[transition-state theory on PBEsol with r2SCAN+rVV10's prefactor] single niobium atom on the (110) face of copper (remark: the same calculation in r2SCAN+rVV10 missed its lab check on barriers; the adatom is metastable, as it's lower once it enters or rearranges the surface; functionals disagree on its spin): rate per path of hopping in the second easiest direction (25 °C) = 5e-23 s⁻¹, rate per path of hopping in the second easiest direction (100 °C) = 5.1e-16 s⁻¹, rate per path of hopping in the second easiest direction (250 °C) = 5e-08 s⁻¹, rate per path of hopping in the second easiest direction (400 °C) = 0.0013 s⁻¹
[transition-state theory on HSE06//r2SCAN+rVV10 with r2SCAN+rVV10's prefactor] Sn monomer on bare AlN(10-10) (remark: the same calculation in r2SCAN+rVV10 missed its lab check on barriers; assumes that the spin changes freely along the path): rate per path of hopping in the second easiest direction (25 °C) = 1.2e-11 s⁻¹, rate per path of hopping in the second easiest direction (100 °C) = 7.4e-07 s⁻¹, rate per path of hopping in the second easiest direction (250 °C) = 0.21 s⁻¹, rate per path of hopping in the second easiest direction (400 °C) = 220 s⁻¹
[transition-state theory on RPBE with PBEsol's prefactor] a single Ni adatom on W(211) (remark: the same calculation in r2SCAN+rVV10 missed its lab check on barriers): rate per path of hopping in the second easiest direction (25 °C) = 3.6e-05 s⁻¹, rate per path of hopping in the second easiest direction (100 °C) = 0.087 s⁻¹, rate per path of hopping in the second easiest direction (250 °C) = 630 s⁻¹, rate per path of hopping in the second easiest direction (400 °C) = 86000 s⁻¹